Q: What does PBEsol give for C15 Co2Y?
A: The density of states within about 0.2 eV of the Fermi energy is 1.330 states/eV per atom, the spin polarization around the Fermi energy is -42.60 % and the maximum local spin moment is 0.985 Bohr magnetons.

Q: What does PBEsol give for zirconium monosilicide in Cmmm, No. 65?
A: The density of states within about 0.2 eV of the Fermi energy is 0.461 states/eV per atom and the ΔE relative to Pnma is 383.6 meV atom⁻¹.

Task: estimate the LAK result for titanium antimonide (Ti3Sb) in Pm-3n, No. 223.
Answer: density of states within about 0.2 eV of the Fermi energy 1.557 states/eV per atom

Task: estimate the PBEsol result for copper gallium selenide in P63/mmc, No. 194 (-1.5% biaxial strain in the (0001) plane) (remark: doubtful).
Answer: density of states within about 0.2 eV of the Fermi energy 0.064 states/eV per atom